Computed values

With vdW-DF-C09, we obtain for PbWS4 (P1) a V/N of 21.0 Å³ per atom.
With DFT-r2SCAN, we obtain for CsAlSeS (Ama2) (+1% axial strain along [001] at fixed cross-section) a total energy per atom referenced to zero strain of 0.175 meV atom⁻¹ and an applied uniaxial stress (σ > 0 for tension) of 0.153 GPa.